Calculated properties

a-HfO2 (6.7 OH/nm²), reaction HfI4 → HfI4* (between the inhibitors) at a full inhibitor layer of (dimethylamino)trimethylsilane (bound by SiMe3(NMe2) + H* → SiC3H9* + C2H7N; 2.5 per nm²), less one molecule per cell,, 1.19 nm² supercell, gas pressure 10 Pa | transition-state theory on rev-vdW-DF2//r2SCAN+rVV10 (remark: not checked against measurements; a higher saddle may lie on the way; a lower path may exist; from a constrained structure, not a true saddle; one patch of a glass that a learned potential made; the top may be a constrained point on the way into the layer; with estimated vibrations) | lg(r_net / s⁻¹) per site, competing pathways excluded, T = 250 °C 0.3 | lg(r_net / s⁻¹) per site, competing pathways excluded, T = 350 °C -1.2
bare W(110) surface, reaction ZrCp(NMe2)3 → C11H22N3Zr* + H* (by C-H scission; ZrCp(NMe2)3 = (cyclopentadienyl)tris(dimethylamido)zirconium) at a full inhibitor layer of butanethiol (bound by BuSH → C4H9S* + ½ H2; 6.1 per nm²), less one molecule per cell,, 1.48 nm² supercell, gas pressure 10 Pa | transition-state theory on r2SCAN+rVV10 (remark: not checked against measurements; from a constrained structure, not a true saddle; the final products' energy is unknown; the reference layer relaxed to a lower form; with estimated vibrations) | lg(r_net / s⁻¹) per site, competing pathways excluded, T = 150 °C -56.7 | lg(r_net / s⁻¹) per site, competing pathways excluded, T = 250 °C -47.3 | lg(r_net / s⁻¹) per site, competing pathways excluded, T = 350 °C -40.8
bare Cu(111) surface, reaction HfCp(NMe2)3 → C11H22HfN3* + H* (by C-H scission; HfCp(NMe2)3 = (cyclopentadienyl)tris(dimethylamido)hafnium) at a full inhibitor layer of octylphosphonic acid (bound by OctPO3H2 → PC8H18O3* + ½ H2; 5.4 per nm²), less one molecule per cell,, 1.48 nm² supercell, gas pressure 10 Pa | transition-state theory on optB88-vdW//r2SCAN+rVV10 (remark: not checked against measurements; a surface atom is drawn up, over an unknown barrier; from a constrained structure, not a true saddle; its electronic state is in doubt; the final products' energy is unknown; the reference layer relaxed to a lower form; with estimated vibrations) | lg(r_net / s⁻¹) per site, competing pathways excluded, T = 150 °C -47.0 | lg(r_net / s⁻¹) per site, competing pathways excluded, T = 250 °C -38.5 | lg(r_net / s⁻¹) per site, competing pathways excluded, T = 350 °C -32.7
Si-H-terminated α-cristobalite SiO2(101) (4.9 groups/nm²), reaction Si-H* + HfCp(NMe2)3 → Si-NMe2* + HfH(C5H5)(NMe2)2 (HfCp(NMe2)3 = (cyclopentadienyl)tris(dimethylamido)hafnium), 1.63 nm² supercell, gas pressure 10 Pa | transition-state theory on optB88-vdW//r2SCAN+rVV10 (remark: r2SCAN+rVV10 missed its lab check on sticking probabilities) | lg(r_net / s⁻¹) per site, competing pathways excluded, T = 150 °C -5.6 | lg(r_net / s⁻¹) per site, competing pathways excluded, T = 250 °C -5.4 | lg(r_net / s⁻¹) per site, competing pathways excluded, T = 350 °C -5.3 | lg(r_net / s⁻¹) per site, competing pathways excluded, T = 450 °C -5.1
amorphous Ta2O5 (4.7 OH per nm²) after chemisorption of (ethylcyclopentadienyl)(dimethylpentadienyl)ruthenium as O-Ru(EtCp)* at O-H* sites with release of Hdmpd, reaction Ru(EtCp)* + H2 → RuH(EtCp)* + H* (with that H on an atom that held the fragment), 1.27 nm² supercell, gas pressure 10 Pa | transition-state theory on HSE06-D3(BJ)//r2SCAN+rVV10 (remark: not checked against measurements; a bond of the adsorbed molecule is much longer than in the gas; one patch of a glass that a learned potential made; the precursor's own reaction is doubtful; the product can fall back, so it assumes a further step that takes 1 s; the slab has a lower form) | lg(r_net / s⁻¹) per site, competing pathways excluded, T = 150 °C -13.4 | lg(r_net / s⁻¹) per site, competing pathways excluded, T = 250 °C -12.9 | lg(r_net / s⁻¹) per site, competing pathways excluded, T = 350 °C -12.5 | lg(r_net / s⁻¹) per site, competing pathways excluded, T = 450 °C -12.3
hydroxylated hexagonal La2O3(0001) (10.0 OH/nm²), reaction O-H* + MoF6 → O-MoF5* + HF (with that O pulled off the surface in the product's settled form), 1.20 nm² supercell, gas pressure 10 Pa | transition-state theory on optB88-vdW//r2SCAN+rVV10 (remark: r2SCAN+rVV10 missed its lab check on sticking probabilities; a higher saddle may lie on the way; an unconfirmed saddle; an upper limit; includes a surface proton's move; the slab has a lower form; the surface has many forms, and lower ones may exist) | lg(r_net / s⁻¹) per site, competing pathways excluded, T = 150 °C -8.5 | lg(r_net / s⁻¹) per site, competing pathways excluded, T = 250 °C -4.6 | lg(r_net / s⁻¹) per site, competing pathways excluded, T = 350 °C -1.9 | lg(r_net / s⁻¹) per site, competing pathways excluded, T = 450 °C 0.0
OH-covered wurtzite CoO(0001) (5.7 bridging OH/nm²) as a model for the native oxide on Co, reaction O-[C3H9Si]* + Ru(EtCp)2 → O-Ru(EtCp)* + [C3H9Si]EtCp (Ru(EtCp)2 = bis(ethylcyclopentadienyl)ruthenium) at a full inhibitor layer of (dimethylamino)trimethylsilane (bound by SiMe3(NMe2) + H* → SiC3H9* + C2H7N; 2.8 per nm²), 1.40 nm² supercell, gas pressure 10 Pa | transition-state theory on r2SCAN+rVV10 (remark: not checked against measurements; from a constrained structure, not a true saddle; the final products' energy is unknown; with estimated vibrations) | lg(r_net / s⁻¹) per site, competing pathways excluded, T = 150 °C -69.0 | lg(r_net / s⁻¹) per site, competing pathways excluded, T = 250 °C -56.0 | lg(r_net / s⁻¹) per site, competing pathways excluded, T = 350 °C -47.2
Si(100)-(2×1), with one H on each dimer atom, carrying the product of Si-H* + Ru(EtCp)(dmpd) → Si-Ru(EtCp)* + Hdmpd, reaction Ru(EtCp)* + H2 → RuH* + EtCpH, 1.18 nm² supercell, gas pressure 10 Pa | transition-state theory on optB88-vdW//r2SCAN+rVV10 (remark: not checked against measurements; other bonds change too; the product can fall back, so it assumes a further step that takes 1 s; the reference surface relaxed to a lower form; the saddle may be that of another motion) | lg(r_net / s⁻¹) per site, competing pathways excluded, T = 150 °C -4.0 | lg(r_net / s⁻¹) per site, competing pathways excluded, T = 250 °C -3.3 | lg(r_net / s⁻¹) per site, competing pathways excluded, T = 350 °C -3.0 | lg(r_net / s⁻¹) per site, competing pathways excluded, T = 450 °C -1.5
bare Pt(111) surface, reaction HfCl4 → HfCl3* + Cl* at a full inhibitor layer of pyridine (bound by pyridine → C5H4N* + ½ H2; 4.2 per nm²), less one molecule per cell,, 1.67 nm² supercell, gas pressure 10 Pa | transition-state theory on r2SCAN+rVV10 (remark: not checked against measurements; from a constrained structure, not a true saddle; the inhibitors move aside, over an unknown barrier; the product can fall back, so it assumes a further step that takes 1 s; the top may be a constrained point on the way into the layer; with estimated vibrations) | lg(r_net / s⁻¹) per site, competing pathways excluded, T = 150 °C 4.1 | lg(r_net / s⁻¹) per site, competing pathways excluded, T = 250 °C 2.1 | lg(r_net / s⁻¹) per site, competing pathways excluded, T = 350 °C -0.2
bare Mo(110) surface, reaction Mo(CO)6 → Mo(CO)5* + CO* at a full inhibitor layer of bis(dimethylamino)dimethylsilane (bound by SiMe2(NMe2)2 → SiC6H17N2* + ½ H2; 2.0 per nm²), 1.54 nm² supercell, gas pressure 10 Pa | transition-state theory on r2SCAN+rVV10 (remark: not checked against measurements; from a constrained structure, not a true saddle; the inhibitors move aside, over an unknown barrier; the top may be a constrained point on the way into the layer; with estimated vibrations) | lg(r_net / s⁻¹) per site, competing pathways excluded, T = 150 °C -5.9 | lg(r_net / s⁻¹) per site, competing pathways excluded, T = 250 °C -5.4 | lg(r_net / s⁻¹) per site, competing pathways excluded, T = 350 °C -5.0
OH-terminated disordered RuO2 layer on Ru(0001) at 3.8 OH/nm², modelling native ruthenium oxide, reaction Ru(EtCp)2 → C14H17Ru* + H* (by C-H scission; Ru(EtCp)2 = bis(ethylcyclopentadienyl)ruthenium) at a full inhibitor layer of butylphosphonic acid (bound by BuPO3H2 + OH* → PC4H10O3* + H2O; 3.8 per nm²), less one molecule per cell,, 1.57 nm² supercell, gas pressure 10 Pa | transition-state theory on rev-vdW-DF2//r2SCAN+rVV10 (remark: not checked against measurements; a higher saddle may lie on the way; an unconfirmed saddle; its electronic state is in doubt; one patch of a glass that a learned potential made; the product can fall back, so it assumes a further step that takes 1 s; the reference layer relaxed to a lower form; with estimated vibrations) | lg(r_net / s⁻¹) per site, competing pathways excluded, T = 150 °C -31.2 | lg(r_net / s⁻¹) per site, competing pathways excluded, T = 250 °C -28.1 | lg(r_net / s⁻¹) per site, competing pathways excluded, T = 350 °C -25.9
bare Ta(110) surface, reaction SiMe3(NMe2) → C5H14NSi* + H* (by C-H scission; SiMe3(NMe2) = (dimethylamino)trimethylsilane), 1.23 nm² supercell, gas pressure 10 Pa | transition-state theory on r2SCAN+rVV10 (remark: this method missed its lab check on sticking probabilities) | lg(r_net / s⁻¹) per site, competing pathways excluded, T = 150 °C 4.4 | lg(r_net / s⁻¹) per site, competing pathways excluded, T = 250 °C 4.3 | lg(r_net / s⁻¹) per site, competing pathways excluded, T = 350 °C 4.2 | lg(r_net / s⁻¹) per site, competing pathways excluded, T = 450 °C 3.8
clean TiN(100), reaction [C4H7O2]* + Ru(EtCp)2 → EtCp* + [C4H7O2]Ru(EtCp)* (Ru(EtCp)2 = bis(ethylcyclopentadienyl)ruthenium) at a full inhibitor layer of butanoic acid (bound by nPrCOOH → C4H7O2* + ½ H2; 5.6 per nm²), 1.78 nm² supercell, gas pressure 10 Pa | transition-state theory on optB88-vdW//r2SCAN+rVV10 (remark: not checked against measurements; from a constrained structure, not a true saddle; the final products' energy is unknown; with estimated vibrations) | lg(r_net / s⁻¹) per site, competing pathways excluded, T = 150 °C -87.7 | lg(r_net / s⁻¹) per site, competing pathways excluded, T = 250 °C -71.1 | lg(r_net / s⁻¹) per site, competing pathways excluded, T = 350 °C -59.8
bare TaN(100), cubic phase, distorted, reaction Hf(NEtMe)4 → C12H31HfN4* + H* (by C-H scission, with the H going to the surface's N; Hf(NEtMe)4 = tetrakis(ethylmethylamido)hafnium), 1.54 nm² supercell, gas pressure 10 Pa | transition-state theory on r2SCAN+rVV10 (remark: this method missed its lab check on sticking probabilities; a structure isn't fully relaxed; the ideal slab's distortion is peculiar to this cell; with estimated vibrations) | lg(r_net / s⁻¹) per site, competing pathways excluded, T = 150 °C 1.9 | lg(r_net / s⁻¹) per site, competing pathways excluded, T = 250 °C 3.7 | lg(r_net / s⁻¹) per site, competing pathways excluded, T = 350 °C 4.0 | lg(r_net / s⁻¹) per site, competing pathways excluded, T = 450 °C 3.9
a-Al2O3 (7.2 OH/nm²), reaction Mo(CO)6 → Mo(CO)5* + CO at a full inhibitor layer of octylphosphonic acid (bound by OctPO3H2 → OctPO3H2*; 4.5 per nm²), less one molecule per cell,, 1.11 nm² supercell, gas pressure 10 Pa | transition-state theory on rev-vdW-DF2//r2SCAN+rVV10 (remark: not checked against measurements; a higher saddle may lie on the way; an unconfirmed saddle; one patch of a glass that a learned potential made; the reference layer relaxed to a lower form; the separated products may be too high; the slab has a lower form; with estimated vibrations) | lg(r_net / s⁻¹) per site, competing pathways excluded, T = 150 °C -26.1 | lg(r_net / s⁻¹) per site, competing pathways excluded, T = 250 °C -21.2 | lg(r_net / s⁻¹) per site, competing pathways excluded, T = 350 °C -17.8
bare Ru(0001), reaction Ru(acac)2(CO)2 → Ru(acac)2(CO)* + CO* (Ru(acac)2(CO)2 = bis(acetylacetonato)dicarbonylruthenium) at a full inhibitor layer of acetic acid (bound by AcOH → C2H3O2* + ½ H2; 7.6 per nm²), less one molecule per cell,, 1.57 nm² cell, gas at 10 Pa | transition-state theory on optB88-vdW//r2SCAN+rVV10 (remark: not checked against measurements; a higher saddle may lie on the way; from a constrained structure, not a true saddle; the inhibitors move aside, over an unknown barrier; the product can fall back, so it assumes a further step that takes 1 s; the top may be a constrained point on the way into the layer; with estimated vibrations) | lg(r_net / s⁻¹) per site, competing pathways excluded, T = 150 °C -23.3 | lg(r_net / s⁻¹) per site, competing pathways excluded, T = 250 °C -21.8 | lg(r_net / s⁻¹) per site, competing pathways excluded, T = 350 °C -20.8
(0001)-oriented wurtzite ZnO with a hydroxyl-terminated surface carrying 5.6 bridged OH groups/nm², reaction O-H* + RuCp2 → O-Ru(C5H5)* + CpH (RuCp2 = bis(cyclopentadienyl)ruthenium), 1.08 nm² supercell, gas pressure 10 Pa | transition-state theory on r2SCAN+rVV10 (remark: this method missed its lab check on sticking probabilities; the polar slab has an unscreened field) | lg(r_net / s⁻¹) per site, competing pathways excluded, T = 150 °C -12.6 | lg(r_net / s⁻¹) per site, competing pathways excluded, T = 250 °C -9.8 | lg(r_net / s⁻¹) per site, competing pathways excluded, T = 350 °C -8.2 | lg(r_net / s⁻¹) per site, competing pathways excluded, T = 450 °C -7.1
hydroxylated rutile SnO2(110), with 4.7 terminal OH and 4.7 bridging OH per nm², reaction O-H* + MoF6 → O-MoF5* + HF, 1.29 nm² supercell, gas pressure 10 Pa | transition-state theory on HSE06-D3(BJ)//r2SCAN+rVV10 (remark: r2SCAN+rVV10 missed its lab check on sticking probabilities; a lower path may exist; a proton moves first, over the path's highest saddle; includes a surface proton's move; other bonds change too; sensitive to the slab's thickness) | lg(r_net / s⁻¹) per site, competing pathways excluded, T = 150 °C 3.9 | lg(r_net / s⁻¹) per site, competing pathways excluded, T = 250 °C 3.1 | lg(r_net / s⁻¹) per site, competing pathways excluded, T = 350 °C 2.5 | lg(r_net / s⁻¹) per site, competing pathways excluded, T = 450 °C 2.1
NiSi(010) without adsorbates, in the Pnma convention that takes b as the shortest axis, reaction Hf(NMe2)4 → Hf(NMe2)3* + NMe2* (Hf(NMe2)4 = tetrakis(dimethylamido)hafnium) at a full inhibitor layer of butanethiol (bound by BuSH → C4H9S* + H*; 4.4 per nm²), 1.13 nm² supercell, gas pressure 10 Pa | transition-state theory on rev-vdW-DF2//r2SCAN+rVV10 (remark: not checked against measurements; crowded by its periodic images; from a constrained structure, not a true saddle; the final products' energy is unknown; the slab has a lower form; with estimated vibrations) | lg(r_net / s⁻¹) per site, competing pathways excluded, T = 150 °C -56.4 | lg(r_net / s⁻¹) per site, competing pathways excluded, T = 250 °C -47.0 | lg(r_net / s⁻¹) per site, competing pathways excluded, T = 350 °C -40.5
bare Rh(111), reaction Hf(NMe2)4 → C8H23HfN4* + H* (by C-H scission; Hf(NMe2)4 = tetrakis(dimethylamido)hafnium) at a full inhibitor layer of (dimethylamino)trimethylsilane (bound by SiMe3(NMe2) → SiC5H14N* + ½ H2; 2.0 per nm²), less one molecule per cell,, 0.99 nm² cell, gas at 10 Pa | transition-state theory on r2SCAN+rVV10 (remark: not checked against measurements; assumes that the H is carried off; r2SCAN+rVV10's magnetism here may be an artefact; with estimated vibrations) | lg(r_net / s⁻¹) per site, competing pathways excluded, T = 150 °C 3.7 | lg(r_net / s⁻¹) per site, competing pathways excluded, T = 250 °C 1.9 | lg(r_net / s⁻¹) per site, competing pathways excluded, T = 350 °C 0.5
(0001) face of beta-Si3N4 carrying 6.0 silicon-hydrogen bonds and 6.0 NH groups per square nanometre, reaction Si-H* + MoCl5 → Si-Cl* + MoHCl4, 1.50 nm² supercell, gas pressure 10 Pa | transition-state theory on optB88-vdW//r2SCAN+rVV10 (remark: r2SCAN+rVV10 missed its lab check on sticking probabilities; includes a rearrangement of the surface; the adsorbed molecule has a nearly broken bond; with estimated vibrations) | lg(r_net / s⁻¹) per site, competing pathways excluded, T = 150 °C -5.7 | lg(r_net / s⁻¹) per site, competing pathways excluded, T = 250 °C -4.9 | lg(r_net / s⁻¹) per site, competing pathways excluded, T = 350 °C -4.4 | lg(r_net / s⁻¹) per site, competing pathways excluded, T = 450 °C -4.0
Si0.5Ge0.5(100), with OH on each dimer's Si and H on its Ge, on alternate sides of the row, reaction Ge-H* + MoOCl4 → Ge-Cl* + MoHOCl3, 1.22 nm² cell, gas at 10 Pa | transition-state theory on optB88-vdW//r2SCAN+rVV10 (remark: r2SCAN+rVV10 missed its lab check on sticking probabilities; an electron probably moves on adsorption; one random arrangement of the alloy; with estimated vibrations) | lg(r_net / s⁻¹) per site, competing pathways excluded, T = 150 °C 0.3 | lg(r_net / s⁻¹) per site, competing pathways excluded, T = 250 °C 2.6 | lg(r_net / s⁻¹) per site, competing pathways excluded, T = 350 °C 3.8 | lg(r_net / s⁻¹) per site, competing pathways excluded, T = 450 °C 3.9